First-principles data

Crystal; System; Method; Electron affinity (EA) [eV]
AuBr; two-dimensional (2D) nanosheet; DFT-LDA; 3.06